Calculated properties

We ran DFT (r2SCAN) on Ge-doped tetragonal ZrO₂ (P42/nmc) with 6.25% of the cation sites substituted (coherent with the (001) plane of the polar phase at +2% biaxial strain, in its own most stable orientation, one SQS supercell (Zr₃₀Ge₂O₆₄)) (remark: the same calculation in r2SCAN+rVV10 missed its lab check; the tetragonal cell is distorted, and is tetragonal only on average) and found that its mean static permittivity (at fixed strain) is 22.3, its static permittivity normal to the film (at fixed strain, with its fourfold axis in the film's plane) is 25.6, its lowest principal static permittivity (at fixed strain) is 17.1, its middle principal static permittivity (at fixed strain) is 24.2 and its highest principal static permittivity (at fixed strain) is 25.7. When the Hf_Pt defect 4.6 Å below the Pt(111) surface is calculated with rev-vdW-DF2, the height of Hf above the clean surface's top atoms is -4.53 Å, the displacement of Hf from the lattice site is 0.05 Å, the distance from Hf to the nearest Pt is 2.76 Å, the Bader charge of Hf is 1.80 e and the largest displacement of a host atom is 0.07 Å. We ran transition-state theory on r2SCAN+rVV10 on Mo(CO)6 adsorbed on a full inhibitor layer of butanethiol (bound by BuSH → C4H9S* + ½ H2; 5.9 per nm²), less one molecule per cell, on Mo(110) (clean surface) (1.54 nm² surface unit cell) (remark: not checked against measurements; with estimated vibrations) and found that its Arrhenius activation energy of molecular desorption (250 °C) is 0.40 eV, its log10 of the prefactor of molecular desorption in s⁻¹ (250 °C) is 16.4, its log10 of the rate constant of molecular desorption in s⁻¹ (150 °C) is 11.7 and its log10 of the rate constant of molecular desorption in s⁻¹ (250 °C) is 12.6. When a free-standing 0.79 nm diameter [100] nanowire of Ta (space group Im-3m) (9 atoms per repeat) is calculated with PBEsol on rescaled r2SCAN geometries (remark: not checked against measurements), the excess energy over the bulk crystal (0 K) is 1.593 eV/atom and the excess energy per nominal surface area (0 K) is 2.83 J/m². We ran DFT (r2SCAN) on (Mg, Ta)-codoped AlN in the rocksalt structure (4.17% and 2.08% of cation sites, respectively) (fully relaxed Al₄₅Mg₂TaN₄₈ supercell, one special quasi-random structure) (remark: the same calculation in r2SCAN+rVV10 missed its lab check) and found that its energy relative to the wurtzite phase is 307.6 meV per formula unit. When an Al atom (in C4H10AlO; bonded to O and C, and to 2 F of the surface) of reacted AlMe2(OiPr) (split into C4H10AlFO (with F from the slab, on F) and CH3 (on Si)) on β-Si3N4(0001) with 6.0 F and 6.0 NH per nm² (surface coverage 0.67 nm⁻²) is calculated with PBEsol ΔSCF on r2SCAN+rVV10 geometries (remark: not checked against measurements; other products may be lower), the core-level Al 2p3/2 binding-energy shift (relative to Al bonded to O and 2 C in gaseous AlMe2(OiPr)) is -0.16 eV. When gaseous SnCpMe3 (name: (cyclopentadienyl)trimethyltin) is calculated with PBE0-D3(BJ)//ωB97X-D3(BJ) (remark: not checked against measurements), the vertical ionization energy is 7.82 eV, the adiabatic ionization energy is 7.34 eV, the adiabatic electron affinity (the anion is rearranged) is 0.09 eV and the anion vertical detachment energy (the anion is rearranged) is 1.79 eV. When the cleavage of the Y–O bond of the yttrium silicate cluster model Y(OH)₂(H₂O)-OSi(OH)₃ by OH⁻ in water (3 additional explicit water molecules, 1 M etchant, hydrolysis) is calculated with ωB97M-V/C-PCM//B3LYP-D4 (remark: this method missed its lab check; the change with temperature is unreliable; the metal has fewer neighbors than in many solids, so may react far more easily than its film; the metal may hold too few waters; ωB97M-V's barriers on metals are below measured ones; forms with a further bridge, which can be much lower, were left out), the log10 of the Eyring rate per bond in s⁻¹ (80 °C, 1 mol/L of etchant) is 4.9. When Si substituting for Co at the Σ9 (221)[1-10] symmetric tilt grain boundary in fluorite CoSi2 (1 antisite/1.27 nm²) is calculated with DFT-PBEsol (remark: not checked against measurements), the Rice-Wang change in the work of separation per antisite atom (negative if embrittling) (antisite atom at its most stable site on either fracture surface) is -1.16 eV. When wurtzite AlN with Ca on 8.33% of the cation sites and Si on 8.33% of the cation sites ((0001) film at -3% biaxial strain, one quasi-random Al40Ca4Si4N48 cell) is calculated with DFT (LDA) (remark: the same calculation in r2SCAN+rVV10 missed its lab check), the electromechanical coupling kt² is 3.2 %. When an In atom (bonded to 6 O; 3.85 Å from the defect) at interstitial H (charge -1; as H on metal; nearest metals Zn at 1.7 Å, In at 1.8 Å, Zn at 2.6 Å, Zn at 3.1 Å and Ga at 3.2 Å) in amorphous In-Ga-Zn oxide (In:Ga:Zn = 5:1:3) is calculated with DFT (r2SCAN) (remark: such values missed their lab check, which had only other elements; a learned potential made the glass; usually not the lowest form at this charge), the quadrupole coupling C_Q of ¹¹⁵In is 153 MHz and the field-gradient asymmetry η is 0.31. When loss of one H atom from adsorbed SiHCl to the surface, forming SiCl* and H*, on Si-terminated TiSi₂ (C54) (111) is calculated with harmonic transition-state theory on optB88-vdW//rev-vdW-DF2 (remark: the same calculation in rev-vdW-DF2 missed its lab check on barriers), the log10 of the forward rate constant in s⁻¹ (200 °C) is 6.7, the log10 of the forward rate constant in s⁻¹ (300 °C) is 7.7, the log10 of the forward rate constant in s⁻¹ (400 °C) is 8.5 and the log10 of the backward rate constant in s⁻¹ (300 °C, per site at unit coverages) is 9.3.